{"compound": "hafnium nitride Hf₅N₂", "space_group": "P1̄, #2", "system": "Ti dopant on a Hf site (Ti_{Hf}) (site 3 of 3), substitution level 1/20", "method": "r²SCAN+D3(BJ)-ATM+SOC", "average DOS within approximately ±0.4 eV of the Fermi level [states/eV per atom]": 0.527}
{"compound": "Ir-Co compound IrCo", "space_group": "R3m, #160", "system": "Fe dopant on a Co site (Fe_{Co}) (site 4 of 4), Fe doping level: 25%", "method": "r2SCAN meta-GGA", "remark": "not the ground state", "average DOS within approximately ±0.4 eV of the Fermi level [states/eV per atom]": 1.037, "spin polarisation of the electronic states near the Fermi level [%]": -28.11, "total magnetization of the cell [μ_B]": 9.44, "largest atomic spin magnetic moment [μ_B]": 2.940}
{"compound": "Zr-Pt-Ag compound Zr₄PtAg", "space_group": "P4/mmm, #123", "system": "neutral antisite Ag on the Zr sublattice (Ag_{Zr}) (14-fold site), 24-atom supercell", "method": "r²SCAN+SOC", "average DOS within approximately ±0.4 eV of the Fermi level [states/eV per atom]": 0.724}
{"compound": "Mg-Zr-Ga compound Mg₃Zr₂Ga₃", "space_group": "Pmmm, #47", "system": "neutral vacant Zr site (Va_{Zr}), 32-atom supercell", "method": "GGA-PBEsol", "average DOS within approximately ±0.4 eV of the Fermi level [states/eV per atom]": 0.371}
{"compound": "potassium hafnium tantalum oxide K₂HfTaO₆", "space_group": "Fm3̄m, #225", "method": "AM05", "average DOS within approximately ±0.4 eV of the Fermi level [states/eV per atom]": 0.482}
{"compound": "AgTeSe₄", "space_group": "P2/c, #13", "method": "OFR2", "average DOS within approximately ±0.4 eV of the Fermi level [states/eV per atom]": 0.446}
{"compound": "Au-Ag-Cu-In compound AuAgCuIn₃", "space_group": "C2/m, #12", "method": "r2SCAN meta-GGA", "average DOS within approximately ±0.4 eV of the Fermi level [states/eV per atom]": 0.322}
{"compound": "Ba-La-Ir compound BaLa₈Ir₄", "space_group": "C2/m, #12", "method": "GGA-PBEsol", "average DOS within approximately ±0.4 eV of the Fermi level [states/eV per atom]": 0.918}
{"compound": "Ca-Ag-Cu compound CaAgCu₄", "space_group": "F4̄3m, #216", "system": "Hf dopant on a Ca site (Hf_{Ca}), substitution level 1/4", "method": "N12", "average DOS within approximately ±0.4 eV of the Fermi level [states/eV per atom]": 0.449}
{"compound": "Sr-Ag-Sn compound Sr₂AgSn₅", "space_group": "I4mm, #107", "system": "Ga dopant on a Sn site (Ga_{Sn}) (8-fold site), substitution level 1/20", "method": "r2SCAN meta-GGA", "average DOS within approximately ±0.4 eV of the Fermi level [states/eV per atom]": 0.375}
{"compound": "NbFeB4", "space_group": "P6/mmm", "system": "Cr substituting for Fe, 1 in 4", "method": "DFT-LDA", "average DOS within approximately ±0.4 eV of the Fermi level [states/eV per atom]": 0.391, "spin polarisation of the electronic states near the Fermi level [%]": -18.37, "total magnetization of the cell [μ_B]": 3.531, "largest atomic spin magnetic moment [μ_B]": 1.555}
{"compound": "MoAs2", "space_group": "C2/m", "system": "Ca substituting for Mo, 16.7% Ca", "method": "r²SCAN+SOC", "average DOS within approximately ±0.4 eV of the Fermi level [states/eV per atom]": 0.331}
{"compound": "Cr-Rh-Pt-Pd compound CrRhPtPd", "space_group": "Pm, #6", "system": "neutral antisite Pd on the Pt sublattice (Pd_{Pt}), 32-atom supercell", "method": "r2SCAN meta-GGA", "average DOS within approximately ±0.4 eV of the Fermi level [states/eV per atom]": 0.821, "total magnetization of the cell [μ_B]": 0.000, "largest atomic spin magnetic moment [μ_B]": 2.817}
{"compound": "ScAuGa", "space_group": "P-6m2", "system": "neutral Au-on-Sc antisite (site 2 of 2), 36-atom cell", "method": "HSE06 hybrid DFT", "average DOS within approximately ±0.4 eV of the Fermi level [states/eV per atom]": 0.341}
{"compound": "Ta-Mo compound Ta₄Mo₃", "space_group": "R3̄m, #166", "system": "Ti dopant on a Ta site (Ti_{Ta}) (site 1 of 2), substitution level 1/16", "method": "r2SCAN meta-GGA", "average DOS within approximately ±0.4 eV of the Fermi level [states/eV per atom]": 0.804}
{"compound": "Hf-Nb compound HfNb₁₁", "space_group": "C2/m, #12", "system": "neutral vacant Nb site (Va_{Nb}) (site 3 of 5), 36-atom supercell", "method": "GGA-PBEsol", "average DOS within approximately ±0.4 eV of the Fermi level [states/eV per atom]": 1.339}